DFT results

At the r2SCAN level, L12 TiRh3 (-1.5% axial strain in the [001] direction) shows a density ρ of 10.67 g/cm^3, a mean distance to the closest neighbouring atom of 2.688 Å, a shortest Ti nearest-neighbour distance of 2.688 Å, a maximum first-shell Ti–neighbour separation r_max of 2.715 Å and an average lateral strain of 0.511 %. Measurements on unstrained TiRh3 (Pm-3m) find a density of 10.51 g/cm³.
At the PET-OMat-S (machine-learned potential) level, MgZrRu4 (F-43m) shows a formation enthalpy of -0.1 eV per atom.
At the PBEsol level, BaMgAsH (P4/nmm) shows a V/N of 22 Å^3/atom.
At the optB88-vdW level, AgLu2AsSe2 (I-4m2) shows a formation enthalpy of -1.0 eV per atom.
According to PBEsol, SrLa2AlO (P4/mmm) has a bulk modulus of 62 GPa.
According to LDA, BaMgCd (P-6m2) (lattice parameters set to BaMgAg values) has a calculated E_gap of 0.0 eV.
At the HSE06 level, KSbF6 (Fm-3m) shows a density ρ of 2.422 g/cm^3, a mean distance to the closest neighbouring atom of 1.990 Å and an a-axis length of 9.101 Å. As measured, KSbF6 (cubic, Ia-3) has a density of 3.457 g/cm³.
At the r2SCAN level, CsRb5Au2Br4 (C2/m) shows an orientationally averaged electronic relative permittivity ε_r,∞ of 2.783 and a n_avg (long-wavelength limit, mean over directions) of 1.668.
According to r2SCAN+D3(BJ), Hg4BrCl5I2 (Fmm2) has a V/N of 31 Å^3/atom.
At the HSE06 level, Sr2MgAl2In (Cm) shows a density of states within about 0.4 eV of the Fermi energy of 0.371 states/eV per atom and a formation energy referenced to the Cm phases of Sr2MgIn3 and Sr2MgAl3 of 10.03 meV/atom.
According to DD-PBE0, MgC2 (P42/mnm) has a calculated smallest direct gap of 4.570 eV.
At the r2SCAN level, CuGeP2 (I-42d) (-1% biaxial strain in the (001) plane) (remark: without LO-TO splitting) shows an ω_max(Γ) of 365 cm⁻¹.